DFT results

CdHgZnTe3 (space group Cm), (010) face, 9.2 Å slab; DFT-PBE; ionisation energy 5.16 eV
HfZrTi6Si8 (space group Cmmm); DFT-r2SCAN; electronic density of states near the Fermi level (within about 0.4 eV) 0.508 states/eV per atom